## Sr2NdMn3O9 (C2/c, monoclinic)
r²SCAN results
D_calc: 6.23 g/cm³
energy relative to the most stable decomposition products: 7 meV/atom
density of states at the Fermi level: 0.04 per eV per atom